{"formula": "trigonal NaSrLaBr₆", "sg": "P3, trigonal", "xc": "HSE06, with r2SCAN's spin-orbit correction", "calculated bandgap of the photodiode absorber [eV]": 4.97}
{"formula": "SiS2", "sg": "P21/c", "xc": "AMSET (on r2SCAN's bands)", "μe in the photodiode [cm²/(V s)]": 39.2, "photodiode hole mobility μh [cm²/(V s)]": 9.7}
{"formula": "ThTa2O7", "sg": "C2/m", "case": "gap: G0W0, wavelength: 589, thickness: 500", "xc": "r2SCAN with independent particles and G0W0's gap", "polarization anisotropy of the absorption onset [eV]": 0.39, "absorption coefficient at 589 nm [per μm]": 0.00, "theoretical maximum solar cell efficiency for a film 500 nm thick [%]": 0.0, "IPA optical dielectric constant": 4.47, "Abbe number": 38.9}
{"formula": "YMgIr", "sg": "Pnma", "xc": "r2SCAN", "volumetric mass density [g/cm³]": 8.27, "formation energy ΔEcp relative to the most competing phases [meV atom⁻¹]": -42, "cohesive energy [eV per atom]": 5.03, "total density of states (TDOS) at EF [per eV per atom]": 0.42}
{"formula": "monoclinic Ag₂Al₂Te₃Se (110)", "sg": "C2, monoclinic", "xc": "r2SCAN", "surface energy γ [J/m2]": 0.32}
{"formula": "Tl2MnSnSe4", "sg": "I-42m", "xc": "r2SCAN", "shear modulus of elasticity [GPa]": 13, "Young's modulus of elasticity [GPa]": 35}
{"formula": "orthorhombic InAsS", "sg": "Pnma, orthorhombic", "xc": "LDA", "scattering efficiency S of the strongest band at Raman shifts above 50 cm⁻¹ [10⁻⁹ per cm and steradian]": 23752.2, "differential Raman cross-section per unit volume summed over all non-LO lines above 50 cm⁻¹ [10⁻⁹ per cm and steradian]": 92602.5, "area of the most intense Raman band as a percentage of the total spectral area [%]": 26, "highest Γ-point phonon frequency without LO–TO splitting [cm^-1]": 301}
{"formula": "CaHfN2", "sg": "R-3m", "xc": "r2SCAN, at 300 K with vibrations", "mean atomic volume at T = 300 K (r²SCAN, lattice vibrations included) [Å3/atom]": 13.14}
{"formula": "monoclinic AgVOF₄", "sg": "P2₁/c, monoclinic", "xc": "optB88-vdW", "net magnetic moment μ [μ_B/atom]": 0.00}
{"formula": "rhombohedral Sc₃Te₄", "sg": "R3m, rhombohedral", "xc": "the bands' velocities (r2SCAN, with PBEsol's spin-orbit correction)", "plasma frequency ωp (r²SCAN, with any spin-orbit correction) [eV]": 2.05}
{"formula": "cubic Hf₂Ir₆B", "sg": "Fm-3m, cubic", "xc": "Eliashberg theory (on r2SCAN's linear response, with PBEsol's spin-orbit correction)", "γ (r2SCAN, with SOC correction if any) [mJ/(mol K²)]": 8.64, "superconducting transition temperature from anisotropic Eliashberg theory in r2SCAN, including any correction for spin-orbit coupling [K]": 0.0, "r2SCAN electron-phonon coupling constant λ including any spin-orbit correction": 0.25, "isotropic Eliashberg Tc (r2SCAN, SOC-corrected where applicable) [K]": 0.0, "λ × mean-squared phonon energy [meV²]": 99.1, "r2SCAN logarithmically averaged phonon energy ħω_log, with the spin-orbit coupling correction if any [meV]": 16.9}
{"formula": "rhombohedral Rb₂BaCr₂O₈", "sg": "R-3m, rhombohedral", "xc": "r2SCAN+U", "shear modulus of elasticity [GPa]": 18, "Young's modulus of elasticity [GPa]": 46}
{"formula": "monoclinic LiMn₃O₆", "sg": "Cm, monoclinic", "case": "gap: own, wavelength: 248, period: 100, width: 30, height: 150", "xc": "Meep, on r2SCAN", "wire-grid extinction ratio (ER) at λ = 248 nm [dB]": 37.5, "WGP transmittance at 248 nm [%]": 43}
{"formula": "rhombohedral TlBiO₃", "sg": "R3c, rhombohedral", "xc": "r2SCAN, at 0 K, by one route", "spontaneous polarisation [μC/cm2]": 38.0}
{"formula": "Ta3Se", "sg": "P4/nmm", "xc": "r2SCAN+rVV10", "cell volume per atom [Å3/atom]": 18.7}
{"formula": "wolframite-type MgWO₄", "sg": "P2/c, monoclinic", "xc": "r2SCAN with the gap of HSE06, with independent particles", "extinction coefficient κ of the film at a wavelength of 365 nm": 0.00, "film refractive index at 365 nm": 2.24}
{"formula": "tetragonal RbCaAs", "sg": "P4/nmm, tetragonal", "xc": "r2SCAN+rVV10", "volumetric mass density [g/cm³]": 3.23, "formation energy ΔEcp relative to the most competing phases [meV atom⁻¹]": -90, "cohesive energy [eV per atom]": 3.08}
{"formula": "rhombohedral CdGa₄Sb₄S", "sg": "R3m, rhombohedral", "xc": "Boltzmann equation in the hybrid HSE06", "off-diagonal fraction κOD/κL at 300 K from phonon Boltzmann transport at the HSE06 level [%]": 0.78, "ratio of largest to smallest principal lattice thermal conductivity at 300 K from the phonon Boltzmann equation at the HSE06 level": 1.46, "HSE06 Boltzmann-transport lattice thermal conductivity κl along the poorest-conducting direction at 300 K [W m⁻¹ K⁻¹]": 8.94, "mode-averaged relative phonon linewidth ⟨Γ/ω⟩ (HSE06 + BTE, 300 K) [%]": 0.84, "Tr(κph)/3 at 300 K at the HSE06 level [W m⁻¹ K⁻¹]": 11.7}
{"formula": "rhombohedral K₂Sn(BO₃)₂ (0001)", "sg": "R-3m, rhombohedral", "xc": "r2SCAN", "surface energy γ [J/m2]": 0.25}
{"formula": "triclinic AgTe₅", "sg": "P-1, triclinic", "xc": "r2SCAN+rVV10", "net magnetic moment μ [μ_B/atom]": 0.00}
{"formula": "tetragonal BeZnSn₂As₄", "sg": "I-4, tetragonal", "xc": "r2SCAN", "κL along a at 300 K (BTE, r2SCAN) [W m⁻¹ K⁻¹]": 19.27, "lattice thermal conductivity along the b axis at 300 K (BTE, r2SCAN) [W m⁻¹ K⁻¹]": 19.27, "lattice thermal conductivity κL in the c direction at 300 K from the phonon BTE with the r2SCAN functional [W m⁻¹ K⁻¹]": 16.66, "Λ at κ_cum/κL = 0.5 (r2SCAN phonon BTE, 300 K) [nm]": 214.1, "isotope-pure κph at T = 300 K, averaged over directions (BTE, r2SCAN) [W m⁻¹ K⁻¹]": 19.47, "proportion of heat-carrying phonon scattering due to four-phonon interactions in an r2SCAN BTE calculation at 300 K [%]": 10.0}
{"formula": "Co3Al2Si3O12", "sg": "Ia-3d", "xc": "r2SCAN+U", "calculated electronic band gap [eV]": 3.85}
{"formula": "La2NiP2", "sg": "P63/mmc", "xc": "r2SCAN", "volumetric mass density [g/cm³]": 5.89, "formation energy ΔEcp relative to the most competing phases [meV atom⁻¹]": 30, "cohesive energy [eV per atom]": 5.32, "total density of states (TDOS) at EF [per eV per atom]": 0.27}
{"formula": "tetragonal AgHg₂InTe₄ (101)", "sg": "I-42m, tetragonal", "xc": "r2SCAN+rVV10", "remark": "perhaps lowered by a distortion", "surface energy γ [J/m2]": 0.33}
{"formula": "monoclinic Hf₄ZrN₆", "sg": "C2/m, monoclinic", "xc": "r2SCAN, with independent particles", "extinction coefficient κ of the film at a wavelength of 193 nm": 1.28, "film refractive index at 193 nm": 2.66, "absorber thickness for OD = 3 at λ = 193 nm [nm]": 80}
{"formula": "rhombohedral BaCeO3", "sg": "R-3c", "xc": "HSE06", "calculated min. direct gap [eV]": 4.15, "experiment": "BaCeO3 (Pnma): optical gap = 3.1 eV (powder, onset of absorption edge, air-annealed, optical transmission)"}
{"formula": "hexagonal Zr₂Fe₃Ge (21-30)", "sg": "P6₃/mmc, hexagonal", "xc": "r2SCAN", "WF [eV]": 3.86}
{"formula": "HoScO3", "sg": "Pnma", "xc": "r2SCAN", "LTC in the direction of easiest heat flow at 300 K from the phonon Boltzmann equation at the r2SCAN level [W m⁻¹ K⁻¹]": 2.94}
{"formula": "tetragonal Fe₄CoAl₅", "sg": "P4/mmm, tetragonal", "case": "spin-unpolarized", "xc": "r2SCAN", "volumetric mass density [g/cm³]": 6.06, "cohesive energy [eV per atom]": 4.30, "total density of states (TDOS) at EF [per eV per atom]": 1.162}
{"formula": "tetragonal ZrNbPt₆", "sg": "P4/mmm, tetragonal", "xc": "PBEsol", "net magnetic moment μ [μ_B/atom]": 0.00}
{"formula": "L12 Fe3Ga", "sg": "Pm-3m", "xc": "r2SCAN", "shear modulus of elasticity [GPa]": 62, "Young's modulus of elasticity [GPa]": 166}
{"formula": "orthorhombic CaHg₂Se₂S", "sg": "Cmc2₁, orthorhombic", "xc": "r2SCAN+rVV10", "heat of formation [eV per atom]": -0.82}